| Formula | Symmetry | System | Theory | Remark | Result |
|---|---|---|---|---|---|
| low-k organosilicate glass (SiCOH) with a 1:3 CH3:Si ratio (Si30C10O55H30 supercell) | - | reaction Si-CH3 + HF → Si-F + CH4 of one molecule with one Si-CH3 bond, precursor complex at one representative site, r(Si–C) = 1.84 Å, first shell of attacked Si: 3 O + 1 C, of leaving C: 3 H + 1 Si, at 111°, 111° and 111° from the C–Si bond | r2SCAN+rVV10 | the glass is a bond-switching model | distance from the attacked Si to the leaving C 1.83 Å; distance from the attacked Si to the molecule's F 4.13 Å; distance from the molecule's F to the transferred H 0.95 Å; distance from the leaving C to the transferred H 3.80 Å |
| reduced-density amorphous InGaZnO4 (ρ = 5.53 g cm⁻³) | - | H atom (neighbours Zn at 1.78 Å (which has 4 O), In at 2.15 Å (6 O); nearest O at 2.10 and 2.46 Å) at interstitial H (charge 0; as H on metal; nearest metals Zn at 1.8 Å, In at 2.2 Å, In at 3.0 Å, Zn at 3.1 Å and Zn at 3.3 Å) | HSE06 on r2SCAN geometries | a learned potential made the glass; the structure isn't a minimum in HSE06; this form is never the stable one in HSE06 | isotropic ¹H hyperfine coupling 869 MHz; principal ¹H hyperfine value (smallest in size) 864 MHz; principal ¹H hyperfine value (middle in size) 870 MHz; principal ¹H hyperfine value (largest in size) 874 MHz |
| amorphous 3:1:1 indium-gallium-zinc oxide | - | O atom (bonded to 1 In, 1 Ga and 1 Zn; to 2 In and 2 Zn without the defect; 3.49 Å from the defect) at interstitial H (charge -1; as a hydroxyl; nearest metals Zn at 2.5 Å, Ga at 2.5 Å, Zn at 2.5 Å, In at 2.6 Å and In at 2.8 Å) | HSE06 on r2SCAN geometries | such values missed their lab check; a learned potential made the glass; it may ionize in a larger cell; metals trap two of the electrons, and in HSE06 such forms are almost never as stable as charge +1; includes a lasting rearrangement of the glass | quadrupole coupling C_Q of ¹⁷O 4.69 MHz |
| clean (110) facet of Mo | - | reaction Mo(NMe2)4 → Mo(NMe2)3* + NMe2* (Mo(NMe2)4 = tetrakis(dimethylamido)molybdenum) at a full inhibitor layer of aniline (bound by aniline → C6H6N* + ½ H2; 2.6 per nm²), cell footprint 1.54 nm² | optB88-vdW//r2SCAN+rVV10 | not checked against measurements; a structure isn't fully relaxed; from a constrained structure, not a true saddle | transition-state energy (relative to the separated reactants) 3.32 eV; activation barrier (from the adsorbed state) 4.22 eV; shift of the transition-state energy by the inhibitor (inhibited less uninhibited surface, each at its best site) 7.15 eV |
| single adatom of Cr on a one-layer-thick MoS2 sheet | - | - | transition-state theory on rev-vdW-DF2 with r2SCAN+rVV10's prefactor | the same calculation in r2SCAN+rVV10 missed its lab check on barriers | rate per path of hopping in the easiest direction (25 °C) 1.3e+08 s⁻¹; rate per path of hopping in the easiest direction (100 °C) 1e+09 s⁻¹; rate per path of hopping in the easiest direction (250 °C) 1.1e+10 s⁻¹; rate per path of hopping in the easiest direction (400 °C) 4.3e+10 s⁻¹ |
| AuAl2 | No. 225 | C1 (fluorite) structure, fully relaxed tensile deformation in the [110] direction | r2SCAN meta-GGA | this method missed its lab check | ideal tensile strength (first peak of the true stress) 16.1 GPa; ratio of the ideal strength to the Young's modulus 0.136 |
| wurtzite GaN | P63mc | Ni on Ga's site, charge 0, spin 3/2, about C3v symmetry, nucleus: Ga with 4 N at 1.94 to 1.95 Å, 3.18 Å from the atom with the most spin, mean of 6 alike | DD-PBE0 on HSE06 geometries | - | quadrupole coupling eQVzz/h of ⁶⁹Ga -1.72 MHz; net spin on the atom (in its Voronoi cell) 0.005 electrons |
| polar o-HfO2 co-doped with cation-site La (6.25%) and anion-site F (3.12%) | - | stress-free, Hf30La2O62F2 SQS supercell, one configuration | r2SCAN+rVV10 | not checked against measurements | lattice constant a 5.270 Å; lattice constant b 5.063 Å; lattice constant c 5.092 Å |
| gaseous Ca(OH)⁺ | - | singlet, cation of: hydroxocalcium | ωB97X-D3(BJ) | - | harmonic wavenumber (mode 1 of 4 in ascending order) 478 cm-1; harmonic wavenumber (mode 2 of 4 in ascending order) 488 cm-1; harmonic wavenumber (mode 3 of 4 in ascending order) 742 cm-1; harmonic wavenumber (mode 4 of 4 in ascending order) 3962 cm-1 |
| Si | - | point defect Fe_i, charge 0, spin 1, about Td symmetry, nucleus: Si with 4 Si at 2.36 Å, 5.94 Å from the atom with the most spin, mean of 12 alike | HSE06 hybrid DFT | the isotropic part lacks core polarization | principal ²⁹Si hyperfine value (smallest in size) 1.10 MHz; principal ²⁹Si hyperfine value (middle in size) 1.30 MHz; principal ²⁹Si hyperfine value (largest in size) 1.35 MHz |
| the gas-phase dissociation RuOBr → RuO + Br | - | - | CCSD(T)//ωB97X-D3(BJ) | not checked against measurements; some of this molecule's thresholds have a large triples correction; a ground state's spin is unsure | bond dissociation energy at 0 K 3.09 eV |
| Mo(110) (bare) against a-Si3N4 terminated by NH2 at 4.3 per nm² and NH at 4.3 per nm² | - | initial uptake of MoCl5 after the inhibitor trichloro(propyl)silane (100 Pa; a full layer wherever it stays), precursor pressure of 10 Pa | transition-state theory on optB88-vdW//r2SCAN+rVV10 (no better than guessing on published processes) | r2SCAN+rVV10 missed its lab check on sticking probabilities; first steps on ideal surfaces, not a film's selectivity; one patch of a glass that a learned potential made; the limits are for a further step that takes 1 s or no time; the slab has a lower form; this approach missed its lab check on selectivity; uptake on Mo(110) is rough; uptake on Si3N4 is rough | lower limit of log10 of the uptake rate on Mo(110) over that on Si3N4 (250 °C) 14.8; upper limit of log10 of the uptake rate on Mo(110) over that on Si3N4 (250 °C) 17.1 |
| gaseous CF3CF2CH3 | - | name: 1,1,1,2,2-pentafluoropropane | CCSD(T)//ωB97X-D3(BJ) | - | vertical ionization energy 13.15 eV; adiabatic ionization energy 11.69 eV |
| gas-phase dissociation MoCl5(NHMe) → MoCl4(NHMe) + Cl | - | - | r2SCAN-D4//ωB97X-D3(BJ) | not checked against measurements | bond dissociation energy at 0 K 1.64 eV |
| TiSi2 | No. 70 | C54 phase, lattice parameters b < a < c, loaded normal to the (001) planes, cell laterally clamped | r2SCAN meta-GGA | past the first instability in r2SCAN | in-plane normal stress (along [100], at the highest stress, positive in tension) 5.94 GPa; in-plane normal stress (perpendicular to [100] in the plane, at the highest stress, positive in tension) 9.22 GPa; shortest Ti-Si distance (among the unstrained crystal's neighbours, at the highest stress) 2.71 Å; longest Ti-Si distance (among the unstrained crystal's neighbours, at the highest stress) 2.95 Å; shortest Si-Si distance (among the unstrained crystal's neighbours, at the highest stress) 2.55 Å; longest Si-Si distance (among the unstrained crystal's neighbours, at the highest stress) 2.88 Å |
| gas-phase reaction CuCl(N2) → CuCl + N2 | - | - | a collision-limit estimate on r2SCAN-D4//PBE0-D3(BJ) | not checked against measurements | log10 of an upper bound on the high-pressure rate constant in s⁻¹ (200 °C) 1.2; log10 of an upper bound on the high-pressure rate constant in s⁻¹ (300 °C) 3.9; log10 of an upper bound on the high-pressure rate constant in s⁻¹ (400 °C) 5.8 |
| trigonal YOF | - | point defect As_F | r2SCAN with HSE06 band edges | the host's gap may be too narrow | transition level above valence band (-1/-2) 4.29 eV; transition level below conduction band (-1/-2) 2.34 eV |
| freestanding (100)-oriented Hf0.5Zr0.5O2 thin film 6 cation layers thick, cut from the ferroelectric orthorhombic Pca2_1 phase | - | polar axis c, Hf and Zr in alternate planes, 1×2 cell, bare, doped with 1 Ge for Hf per 51 Å² cell, dopants in the middle layers | r2SCAN+rVV10 | not checked against measurements; includes the doped film's leaving its phase; its sign can depend on which middle layer the dopants took | change on doping in the vacuum-level step (face with the higher vacuum level before doping minus face with the lower vacuum level before doping) -0.13 eV |
| MoSi2 | No. 139 | glide by [100] on the (013) slip plane, interplanar spacing 2.00 Å at the slip plane | RPBE on r2SCAN geometries | not checked against measurements | unstable stacking fault energy (relaxed only along the normal) 2780 mJ/m² |
| bare anatase TiO2(101) | - | ordered monolayer of the phosphonic acid C11H25O4P (R-PO(OH)2 → RPO3H* + H*, R = 11-hydroxyundecyl, H* on a surface anion), 5.17 molecules per nm², 2 per cell | rev-vdW-DF2 | this kind of calculation missed its lab check; such changes were mostly too negative; protons moved, so the layer isn't quite the equation's product | change in work function on coating (the step in the vacuum level, with no band bending) -0.81 eV |
| an antiparallel bilayer of PtS2 on H-MoTe2 in AbA AcB stacking | - | sites lettered from the bottom, anions in capitals, strained to a common lattice | HSE06-D3(BJ) on r2SCAN+rVV10 geometries | not checked against measurements; sensitive to the layer spacing, which this method didn't relax | energy relative to AbA BaC stacking 161.86 meV per unit cell |
| F-loss channel forming CI2⁻ in DEA to gaseous CFI2 | - | - | PBE0-D3(BJ)//ωB97X-D3(BJ) | not checked against measurements | thermochemical threshold energy at 0 K 2.12 eV |
| extra ruthenium atom in phosphosilicate glass with a 1:8 P-to-Si ratio | - | q = 0, cell-to-cell mean | r2SCAN meta-GGA | the glass is a bond-switching model | Bader charge of Ru (at the transition state of migration) 0.18 e; net spin moment (at the transition state of migration) 2 μB; distance from Ru to its nearest atom (at the transition state of migration) 2.15 Å; strain energy of the glass (at the transition state of migration) 0.51 eV |
| wurtzite GaN with Be on 16.7% of the cation sites and Ti on 16.7% of the cation sites | - | stress-free, one quasi-random Ga32Be8Ti8N48 cell, single domain | r2SCAN+rVV10 | not checked against measurements | piezoelectric constant e33 1.21 C/m²; piezoelectric constant e31 -0.31 C/m²; piezoelectric constant e15 -0.14 C/m²; piezoelectric constant e31,f of a clamped film -0.74 C/m² |